ZnPbCl6 (R-3) by PBE → lowest optical-branch frequency at the BZ center (negative for an imaginary mode) 51.92 cm⁻¹